Computed values

monoclinic V2Mo5 intermetallic in No. 12, (100) surface plane, 9.6 Å thick film by HISS → density of states within about 0.2 eV of the Fermi energy 0.606 states/eV per atom
orthorhombic Ca3Pd2Au intermetallic in No. 65, (010) surface plane, 22.2 Å thick film by MS-B86bl → density of states within about 0.2 eV of the Fermi energy 0.357 states/eV per atom
orthorhombic tantalum cobalt telluride TaCoTe5 in No. 63, two-dimensional crystal, layer count 2 by MS-B86bl → density of states within about 0.2 eV of the Fermi energy 0.490 states/eV per atom
PdGa in P213, (001) surface, 7.3 Å film by r²SCAN+D3(BJ)-ATM → density of states within about 0.2 eV of the Fermi energy 0.323 states/eV per atom
V4Al3 in I4/mmm by HSE06 → density of states within about 0.2 eV of the Fermi energy 0.325 states/eV per atom
monoclinic Rh2Cu5 intermetallic in No. 15, (110) surface plane, 8.3 Å thick film by HSEsol → density of states within about 0.2 eV of the Fermi energy 0.392 states/eV per atom
tetragonal AuAg5 intermetallic in No. 123, (110) surface plane, 4.1 Å thick film by TM → density of states within about 0.2 eV of the Fermi energy 0.279 states/eV per atom
tetragonal Pt4PdAu intermetallic in No. 123, (101) surface plane, 10.8 Å thick film by r2SCAN → density of states within about 0.2 eV of the Fermi energy 1.321 states/eV per atom
tetragonal Rh3Al intermetallic in No. 139, (100) surface plane, 5.7 Å thick film by PBEsol → density of states within about 0.2 eV of the Fermi energy 1.184 states/eV per atom
Y3AgZn2 in P4/mmm, (110) surface, 7.5 Å film by r²SCAN+D3(BJ) → density of states within about 0.2 eV of the Fermi energy 0.940 states/eV per atom
Ti2SiAsTe2 in P-4m2, sheet, 1 layer by r²SCAN+D3(BJ) → density of states within about 0.2 eV of the Fermi energy 0.323 states/eV per atom
Pd2Au2Al in I4/mmm by LDA → density of states within about 0.2 eV of the Fermi energy 0.291 states/eV per atom
tetragonal Ca3Mg4 intermetallic in No. 139, (110) surface plane, 7.9 Å thick film by r2SCAN (remark: doubtful) → density of states within about 0.2 eV of the Fermi energy 0.766 states/eV per atom
AuCu4 in I4/mmm by OFR2 → density of states within about 0.2 eV of the Fermi energy 0.301 states/eV per atom
tetragonal Ca4Mg intermetallic in No. 114, (110) surface plane, 14.9 Å thick film by vdW-DF2 → density of states within about 0.2 eV of the Fermi energy 1.329 states/eV per atom
rhombohedral RhPt3 intermetallic in No. 166, (11-20) surface plane, 6.9 Å thick film by PBEsol → density of states within about 0.2 eV of the Fermi energy 1.868 states/eV per atom
LaAu2ZnAl2 in P-3m1, (11-20) surface, 4.4 Å film by r2SCAN → density of states within about 0.2 eV of the Fermi energy 0.642 states/eV per atom
(0001)-oriented Ni3Sn-type Pt3U surface, 5.0 Å thick film by mBEEF → density of states within about 0.2 eV of the Fermi energy 1.062 states/eV per atom, spin polarisation of the electronic states near the Fermi level 70.41 %, maximum local spin moment 1.805 μB
(10-10)-oriented hexagonal scandium gallium germanide Sc3Ga4Ge2 surface in No. 189, 11.9 Å thick film by r2SCAN → density of states within about 0.2 eV of the Fermi energy 0.509 states/eV per atom
Ti2Pt3Zn2 in R-3m by HSE06 → density of states within about 0.2 eV of the Fermi energy 0.378 states/eV per atom
Y4Ag2InGa in R-3m, (11-20) surface, 5.1 Å film by LDA → density of states within about 0.2 eV of the Fermi energy 1.046 states/eV per atom
Cr3Pd2 intermetallic, (110) slab, around 8 angstroms thick, outermost chromium swapped out for tantalum by optPBE-vdW → density of states within about 0.2 eV of the Fermi energy 1.130 states/eV per atom, spin polarisation of the electronic states near the Fermi level -4.69 %, maximum local spin moment 0.467 μB
MgZrPtAg in F-43m by mBEEF → density of states within about 0.2 eV of the Fermi energy 0.628 states/eV per atom, average electron speed at the Fermi level 4.672 10⁵ m/s
monoclinic Ca2Mg3Au2Ga intermetallic in No. 8, (010) surface plane, 6.5 Å thick film by HSE06 → density of states within about 0.2 eV of the Fermi energy 0.414 states/eV per atom
tetragonal HfTiAuCu intermetallic in No. 99, (110) surface plane, 11.6 Å thick film by r²SCAN+SOC → density of states within about 0.2 eV of the Fermi energy 0.656 states/eV per atom
tetragonal RhAg8 intermetallic in No. 139 by PBEsol → density of states within about 0.2 eV of the Fermi energy 0.393 states/eV per atom, shear modulus (VRH average) 37.37 GPa, Hill-averaged Young's modulus 102.4 GPa, elastic stiffness c11 202.2 GPa, elastic stiffness c12 77.51 GPa, elastic stiffness c13 116.0 GPa
orthorhombic PdAg5 intermetallic in No. 65, (100) surface plane, 8.1 Å thick film by r2SCAN → density of states within about 0.2 eV of the Fermi energy 0.256 states/eV per atom
(100)-oriented orthorhombic ordered Hf0.5Ti0.5C surface in No. 59, 9.5 Å thick film by BLYP → density of states within about 0.2 eV of the Fermi energy 0.351 states/eV per atom
hexagonal HfGe2 (hafnium digermanide) in No. 180, (0001) surface plane, 16.3 Å thick film by HSE06 (remark: doubtful) → density of states within about 0.2 eV of the Fermi energy 0.377 states/eV per atom
rhombohedral Sc4PdNi2Zn intermetallic in No. 166, (10-10) surface plane, 6.5 Å thick film by HSE06 → density of states within about 0.2 eV of the Fermi energy 0.563 states/eV per atom
(10-10)-oriented hexagonal magnesium lanthanum germanide Mg6La2Ge3 surface in No. 189, 14.2 Å thick film by PBEsol → density of states within about 0.2 eV of the Fermi energy 0.419 states/eV per atom
orthorhombic Pt6AuCu5 intermetallic in No. 71, (010) surface plane, 10.9 Å thick film by r2SCAN → density of states within about 0.2 eV of the Fermi energy 0.913 states/eV per atom